ZrGaAl₂ (P4/mmm), Hf-for-Zr substitution, 1 in 8 | WC | DOS near EF (about ±0.4 eV) 0.439 states/eV per atom
(010) Cs₂AgVS₄ surface (Fddd), 17.4 Å film | PET-OMAD-S+D3(BJ) (machine-learned potential) | E_surf 0.44 J/m²